Simulation summary

Calculations on Ca₂NbSnO₆ (space group I4/m) (under 5 GPa pressure) with r2SCAN yield a V/N of 12.3 Å³ per atom.
Calculations on HfTa2NbO8 (space group Imm2) (+0.8% biaxial strain in the (100) plane) with MACE-MPA-0 (machine-learned potential) yield a V/N of 12.4 Å³ per atom.
Calculations on Ti₂TaVSi₄ (space group Pmmm) with PET-OMat-S (machine-learned potential) yield a Voigt–Reuss–Hill shear modulus of 59.06 GPa and a Hill Young's modulus EH of 156.6 GPa.
With MACE-MPA-0 (machine-learned potential), we obtain for SrHfSi₃O₉ (space group P6̄c2) a V/N of 14.0 Å³ per atom.